At the DFT-PBEsol level, monoclinic SnCdCu₄S₆ (P2/m) shows a K0 of 91 GPa.

According to SevenNet-l3i5 (machine-learned potential), ZnCu3O4 (Pm-3n) has a K0 of 175 GPa.

At the PET-OMat-S (machine-learned potential) level, monoclinic Mn₄CaBaAs₄ (Pm) (remark: not the ground state) shows a K0 of 44 GPa.

According to DFT-PBEsol, hexagonal Ga₂AsTe (P6₃/mmc) has a K0 of 69 GPa.

According to PET-OMat-S (machine-learned potential), monoclinic Al₇NiRh₂Ir₄ (C2/m) has a K0 of 204 GPa.

According to PET-OMat-S (machine-learned potential), tetragonal MnK₃Cl₅ (I4/mcm) has a K0 of 13 GPa.

According to DFT-r2SCAN, Hf3Ga3Al2 (Pmmm) has a K0 of 113 GPa.

At the MACE-MPA-0+D3(BJ) (machine-learned potential) level, Ge2HfSiO8 (Pmmm) (on the lattice of Ge2TiSiO8) shows a K0 of 300 GPa.